Calculated properties

crystal & symmetry & case & functional & remark & result \\
\hline
V_GaH_3 complex near the Al2SiO5/GaN(0001) interface & - & d = 3.5 Å into GaN, interface 1: Ga-polar GaN(0001)/Al2SiO5 & DFT-HSE06 & one site in one model & total spin magnetization in charge state 0 0.00 μB \\
α-cristobalite SiO2(101) with 4.9 single silanols per nm² & - & band of the antisymmetric Hf-Cl stretch of Cl bonded to Hf (one mode per cell) at the reacting site before the step O-HfCl3* + iPrOH → O-HfCl2(OiPr)* + HCl (earlier: HfCl4 binds at O-H and loses Cl as HCl), 1.6 nm² cell & r2SCAN+rVV10 & - & avg. bond length (stretching bonds) 2.367 Å; Cartesian spring constant between the bonded atoms along the internuclear axis 12.0 eV/Å² \\
amorphous InGaZnO4 & - & reaction Ga-O + NH3 → Ga-NH2 + H-O of one molecule with one Ga-O bond, at one 1.84 Å bond picked as typical, with the attacked Ga bonded to 4 O, and the leaving O to 2 Ga and 1 Zn at angles of 118° and 122° to the bond & PBE0-D3(BJ) on r2SCAN+rVV10 geometries & barely checked against measurements; a learned potential made the glass; other bonds change too; probably about 0.2 eV too low, to judge by coupled cluster on molecules; the search is unsure in glasses with a metal; the attacked bond doesn't fully break & transition-state energy relative to the gas-phase molecule and pristine glass 2.21 eV \\
0°-aligned SnS2-on-HfS2 heterobilayer shifting laterally from AbC AbC to AbC BcA registry & - & bottom-up stacking notation, uppercase anions, strained into a commensurate 1×1 cell & optB86b-vdW & not checked against measurements; this method probably binds layers somewhat too strongly & interlayer binding energy, AbC AbC stacking 20.86 meV/Å^2; interlayer sliding barrier out of the AbC AbC stacking 22.49 meV per unit cell; sliding barrier per unit area out of AbC AbC stacking 1.961 meV/Å^2; ΔE_slide out of AbC BcA stacking 7.07 meV per unit cell \\
amorphous gallium-zinc oxide (1:5 Ga:Zn) & - & O atom (bonded to 4 Zn; 3.47 Å from the defect) at an O vacancy with one H 2.3 Å away (charge -1; as H on metal; the missing O was bonded to 2 Ga and 1 Zn; the metals nearest to the vacant site are Ga at 1.6 Å, Ga at 1.8 Å, Zn at 2.5 Å, Zn at 2.9 Å and Zn at 3.3 Å) & HSE06 on r2SCAN geometries & such values missed their lab check; a learned potential made the glass; metals trap two of the electrons, and in HSE06 such forms are almost never as stable as charge +1 & nuclear quadrupole coupling constant C_Q of ¹⁷O -1.61 MHz \\
monolayer boron phosphide on a polar monolayer of α-In2Se3-type Ga2S3 & - & 2×2 on √3×√3 cells, rotated by 30°, the polar layer strained to fit, the polar layer's dipole away from boron phosphide, which lies on its sixfold side & rev-vdW-DF2 & not checked against measurements; rough, as the gap is nearly or fully closed & van der Waals gap (distance between facing atomic planes) 3.520 Å; electrostatic potential step ΔV (upper minus lower vacuum) -1.018 V \\
amorphous indium gallium zinc oxide with an atomic ratio of In:Ga:Zn = 10:1:1 & - & O atom (bonded to 3 In and 1 Zn; 3.85 Å from the defect) at an O vacancy with one H 3.1 Å away (charge -1; as H on metal; the missing O was bonded to 4 In; the metals nearest to the vacant site are In at 1.7 Å, In at 1.9 Å, In at 2.2 Å, In at 3.1 Å and In at 3.7 Å) & DFT-r2SCAN & not checked against measurements; a learned potential made the glass; it may ionize in a larger cell; metals trap two of the electrons, and in HSE06 such forms are almost never as stable as charge +1; without the cell's charged background, about 0.2 eV higher per unit of positive charge; with the core hole its sign may differ & initial-state O 1s core-level shift (CLS) from the mean O binding energy in the defect-free film 0.17 eV; initial-state ΔBE(O 1s) vs. the same atom without the defect 0.00 eV \\
amorphous indium gallium zinc oxide with an atomic ratio of In:Ga:Zn = 2:1:3 & - & O atom (bonded to 1 In and 2 Zn at 1.83 to 2.08 Å), defect-free, melt-quenched sample 7 & r2SCAN with semicore states & such values missed their lab check; a learned potential made the glass & nuclear quadrupole coupling constant C_Q of ¹⁷O 4.29 MHz \\
the reactant complex of the gas-phase protolysis Co(tmeda)Cl2 + HN(CH3)2 → Co(N(CH3)2)(tmeda)Cl + HCl & - & quartet; tmeda: tetramethylethylenediamine & r2SCAN-D4//ωB97X-D3(BJ) & not checked against measurements & enthalpy minus the summed enthalpies of the isolated reactants, all at 298 K -56.3 kJ mol⁻¹ \\
InAlP2:O (space group P-4m2) with O substituting 3.12% of P, [O_P] = 6.8×10²⁰ cm⁻³ & - & periodically doped ordered alloy, neutral impurities, r2SCAN cell parameters from before doping, excluding SOC & LAK on r2SCAN geometries & not checked against measurements & ΔE_VBM (doped minus undoped, host cores aligned) -0.049 eV; Bloch spectral weight of the VB edge 91 %; proportion of the VBM wavefunction residing on O 0.7 %; valence-band-edge spin splitting ΔE_v (minority − majority) 0.012 eV; conduction-band shift ΔE_c relative to the undoped crystal, aligned at the host cores 0.080 eV; spectral weight retained by the conduction band edge 86 % \\
neutral complex [TiO(C5H7O2)2(H2O)] in water & - & distorted octahedral, singlet, ligand bound by 4 carbonyl O; ligand, in any protonation state: acetylacetonate & B3LYP-D4/C-PCM with no outer waters & - & harmonic wavenumber of the highest-frequency mode 3849 cm⁻¹ \\
amorphous indium gallium zinc oxide with an atomic ratio of In:Ga:Zn = 5:1:6 & - & In atom (bonded to 6 O at 2.10 to 2.37 Å), defect-free, melt-quenched sample 5 & LAK on r2SCAN geometries & such values missed their lab check, which had only other elements; a learned potential made the glass & C_Q (e²qQ/h) of ¹¹⁵In -140 MHz \\
tetragonal ZrO2:La,V (P42/nmc, 9.38% La and 9.38% V relative to all cations) & - & zero stress, one Zr26La3V3O64 special quasirandom structure (SQS) & r2SCAN+rVV10 & the tetragonal cell is distorted, and is tetragonal only on average & mass per unit volume 5.935 g cm⁻³; ω_eff of the polar phonons 249 cm⁻¹ \\
amorphous In-Ga oxide (In:Ga = 1:1) & - & Ga atom (bonded to 5 O; to 4 O without the defect; 3.74 Å from the defect) at interstitial H (charge -1; as a hydroxyl; nearest metals In at 2.5 Å, In at 2.5 Å, In at 2.6 Å, In at 2.8 Å and Ga at 3.0 Å) & LAK on r2SCAN geometries & such values missed their lab check; a learned potential made the glass; metals trap two of the electrons, and in HSE06 such forms are almost never as stable as charge +1; includes a lasting rearrangement of the glass & ⁷¹Ga quadrupole coupling constant (C_Q) 16.3 MHz \\
the gas-phase dissociation W(CO)4(thf)⁺ → W(CO)3(thf)⁺ + CO & - & thf: tetrahydrofuran & ωB97M-V//ωB97X-D3(BJ) & not checked against measurements; far from the other functionals & energy change on dissociation at 0 K 1.57 eV \\
H-terminated Si(100)-(2×1) (one H per dimer atom) & - & etch step (*Si)2(*SiH)SiH → the surface without it + SiH2(g) (SiH2 leaving, with its neighbour's H), cell area 1.18 nm² & HSE06-D3(BJ)//r2SCAN+rVV10 & its k-points omit Γ, so the gap may be too wide & calculated gap between the highest occupied and lowest unoccupied levels of the thin slab before reaction, including surface states 2.12 eV; energy of the highest occupied state of the initial slab, referenced to vacuum -5.50 eV; position of the slab's lowest empty level prior to reaction, with the vacuum level set to zero -3.38 eV \\
Nb_5 on clean Ta-terminated θ-TaN(0001) & - & most stable isomer lying flat on the surface & DFT-PBEsol & - & shortest Nb-Nb distance in the cluster 2.35 Å; min. distance to a surface tantalum atom 2.59 Å; Q_Bader of the cluster -0.27 e; cluster net spin magnetic moment from Hirshfeld analysis 0.0 μB; cluster–support adhesion energy, E_adh (gas-phase cluster fixed in the adsorbed geometry as reference, positive for binding) 19.31 eV \\
TiO2(101) (anatase, clean surface) & - & C atom (bonded to 3 H and Al; one of 2 alike) of intact adsorbed AlMe2(OiPr), coverage 0.86 × 10¹⁴ cm⁻² & HSE06 ΔSCF on r2SCAN+rVV10 geometries & not checked against measurements & shift in C 1s binding energy from that of C bonded to 3 H and Al in dimethylaluminum isopropoxide (DMAI) vapor -1.13 eV \\
saturated AlN(10-10) with one Al–OH bond per topmost Al and one N–H bond per topmost N & - & band of the rock of CH3 bonded to N (the highest in wavenumber of 3 such; 3 modes per cell) at the reacting site after the step O-H* + Hf(NMe2)4 → O-Hf(NMe2)3* + HNMe2, 0.9 nm² surface cell & DFT-PBEsol & not checked against measurements; the product may have lower forms & IR intensity per cell with the field normal to the surface 14 km/mol \\
12.5 cat.% Al-doped tetragonal (P42/nmc) ZrO2 with charge-compensating vacancies on 3.12% of the oxygen sites and the dopants filling consecutive cation planes perpendicular to the c axis of the polar phase & - & relaxed lattice, Zr28Al4O62 simulation cell & DFT (LDA) & not checked against measurements & short lattice constant of the pseudocubic cell 4.988 Å; intermediate-length cell edge in the pseudocubic setting 5.021 Å; maximum pseudocubic lattice parameter 5.092 Å \\
(0001)-oriented wurtzite-type ZnO between Zr(0001) electrodes at zero bias & - & 8 cation planes, hcp Zr clamped to the film's in-plane lattice parameter, single-domain film & r2SCAN+rVV10 & not checked against measurements; an interface reacted; a band edge is near the Fermi level in r2SCAN+rVV10, so carriers may spill into the film & polarization along the film normal for the mid-film geometry at zero electric field, with respect to the layered hexagonal structure 84.9 μC cm⁻² \\
unmodified copper (110) & - & ordered monolayer of the thiol C4H10S (R-SH → RS* + ½ H2, R = butyl), areal density 3.72 nm⁻², 1-molecule supercell & optB88-vdW on rev-vdW-DF2 geometries & this kind of calculation missed its lab check; without the metal adatoms that real thiolates bind; such changes were mostly too negative; noisy by about 0.05 eV; a thicker slab binds a little more weakly & change in work function after coating (Δφ) -0.75 eV \\
rutile GeO2:Zr (P42/mnm) with Zr_Ge on 4.17% of Ge sites, 1.5×10²¹ cm⁻³ & - & neutral dopants on a regular lattice, r2SCAN cell of the dopant-free crystal, SOC off & DFT-r2SCAN & not checked against measurements & relative conduction band velocity at E_F assuming one electron per dopant (doped over undoped, with the dopant-array band-folding correction) 0.92; unfolded conduction band (CB) weight at the Fermi level for an electron density equal to the dopant density 91 %; Zr-projected weight of the conduction band at the E_F expected for one electron per dopant 1.9 %; projection of the pristine host conduction band onto the atom the dopant replaces, at the Fermi energy assuming one electron per dopant 2.3 % \\
cleavage of the Si–H bond in the silicon cluster model Si(SiH3)3–H by HF in aqueous solution & - & adduct-free direct alternative to the lowest reaction path identified, at 1 M etchant with 4 more explicit waters & LC-ωPBE-D3(BJ)/SMD//B3LYP-D4 & this method missed its lab check & Gibbs free energy barrier at 25 °C (largest rise from the reactants or any preceding minimum) 102.5 kJ mol⁻¹ \\
CH3 on the Al-terminated RuAl(100) surface bearing 2.5 acetylacetonate ligands per nm² & - & 1.61 nm² cell, acac: acetylacetonate & optB88-vdW//rev-vdW-DF2 & the same calculation in rev-vdW-DF2 missed its lab check on clean surfaces & adsorption energy, with more negative values meaning stronger binding -2.37 eV \\
N-on-O substitutional defect near the amorphous Al2O3/amorphous InGa3Zn2O8 heterointerface & - & a-Al2O3 side, 5.2 Å from interface 1, site with 4 Al nearest neighbors & DFT-HSE06 & one site in one model; includes a wider rearrangement of the stack; not converged with the cell's size; this method missed its lab check & effective correlation energy U_eff at charge state +4 -1.08 eV; effective correlation energy U_eff at charge state +3 0.82 eV; effective correlation energy U_eff at charge state +2 -0.21 eV; effective correlation energy U_eff at charge state +1 0.13 eV \\
tetragonal P4mm BaTiO3(001) ferroelectric capacitor with Al(001) electrodes under short-circuit boundary conditions & - & 16 cation planes thick, ending in TiO2 below and BaO above, fcc Al strained to fit the film, started as one domain, polarized away from the top interface & r2SCAN+rVV10 & not checked against measurements & average out-of-plane polar cation–anion displacement in the bulk 0.14 Å \\
gaseous InMeCl & - & name: chloro(methyl)indium & binary-encounter-Bethe (BEB) theory on G0W0 levels//ωB97X-D3(BJ) & not checked against measurements & total ionization cross section at an incident electron energy of 10 eV 0.249 Å²; total ionization cross section at an incident electron energy of 12 eV 0.906 Å²; total ionization cross section at an incident electron energy of 15 eV 2.47 Å²; total ionization cross section at an incident electron energy of 20 eV 5.13 Å²; total ionization cross section at an incident electron energy of 30 eV 8.46 Å²; total ionization cross section at an incident electron energy of 50 eV 11.1 Å² \\
amorphous indium-gallium oxide (1:2 In:Ga) & - & In atom (bonded to 5 O and 1 H; to 6 O without the defect; 2.36 Å from the defect) at an O vacancy holding one H (charge -1; as H on metal; the missing O was bonded to 2 In and 1 Ga; nearest metals Ga at 1.6 Å, In at 2.4 Å, In at 2.5 Å, Ga at 3.2 Å and Ga at 3.4 Å) & LAK on r2SCAN geometries & such values missed their lab check, which had only other elements; a learned potential made the glass; metals trap two of the electrons, and in HSE06 such forms are almost never as stable as charge +1; includes a lasting rearrangement of the glass & C_Q (e²qQ/h) of ¹¹⁵In 384 MHz \\
Al3GaP4 & P-43m & Hf on the Al site, ordered structure, atoms exchanged with the bulk elements & DFT-HSE06 & a hybrid suits this metal reservoir poorly; not checked against measurements & energy of defect formation with the Fermi level at the gap centre 0.80 eV; thermodynamically stable charge state at E_F = E_VBM + E_g/2 1 e; formation energy E_f of the defect with charge +1 for a Fermi level at the top of the valence band -0.36 eV; formation energy E_f of the defect with charge 0 for a Fermi level at the top of the valence band 1.49 eV \\
rhombohedral LaAlO3 & R-3c & interstitial H, net spin 1 μB at charge 0 and 0 μB at charge -1 & HISS & one charge is never the lowest (negative U); other motions may carry the capture; one vibration describes it poorly; such barriers missed their lab check, and real ones can be far lower & nonradiative hole capture barrier in the Marcus approximation, charge state -1 before capture 0.51 eV \\
N on Si's site near the interface of pseudomorphic Si0.75Ge0.25 on Si(001) & - & depth 3.1 Å in Si0.75Ge0.25 from interface 1, 4 Si nearest neighbours & DFT-HSE06 & one site in one model; this method missed its lab check & E(0/-1) − E_V, with E_V of Si 0.85 eV; energy from the 0/-1 defect level up to the conduction band minimum of silicon 0.28 eV \\